{"compound": "monoclinic HfO₂", "system": "complex formed by a carbon substitutional on oxygen and a barium substitutional on hafnium, charge +1, spin 1/2, on the O site with 3 Hf at a mean 2.08 Å, about C1 symmetry, nucleus: Ba with 8 O at 2.37 to 3.33 Å, part of the defect, 3.08 Å from the atom with the most spin", "method": "HSE06", "remark": "this charge is never the stable one", "CQ(¹³⁷Ba) [MHz]": 179, "nuclear quadrupole coupling asymmetry η": 0.61, "net spin within the atom's Voronoi cell [electrons]": 0.009, "Np↑ − Np↓ in the atom's PAW sphere [electrons]": 0.003, "integrated d spin density inside the atomic PAW sphere [electrons]": 0.004}